Formula & Symmetry & Case & Theory & Computed band gap [eV] \\
\hline
GeSi2O6 & C2 & +1.5% uniaxial strain along [001], other dimensions held & DFT (PBEsol) & 4.49 \\